Computed values

We ran WC on Ba2ZnH6 in P-3m1 and found that its direction-averaged hole mass mh (harmonic mean) is 0.504 m₀.
We ran HSE06 on YNbO4 (yttrium niobate) in C2/m (remark: doubtful) and found that its direction-averaged hole mass mh (harmonic mean) is 8.173 m₀.
When rock-salt cesium fluoride is calculated with rSCAN, the direction-averaged hole mass mh (harmonic mean) is 1.951 m₀.
We ran r2SCAN on Mg5HgO6 in P-3m1 (remark: doubtful) and found that its direction-averaged hole mass mh (harmonic mean) is 1.159 m₀.
When SrMg2H6 in P-31m is calculated with LDA (remark: doubtful), the direction-averaged hole mass mh (harmonic mean) is 0.816 m₀.
When SnHgZn3S3Te2 in Cm is calculated with r2SCAN, the direction-averaged hole mass mh (harmonic mean) is 0.387 m₀.
We ran PBEsol on LaSc2In2N5 in C2/m (remark: doubtful) and found that its direction-averaged hole mass mh (harmonic mean) is 0.624 m₀.
When Pb2Mg2S3Se in Pmm2 is calculated with TM (remark: doubtful), the direction-averaged hole mass mh (harmonic mean) is 0.553 m₀.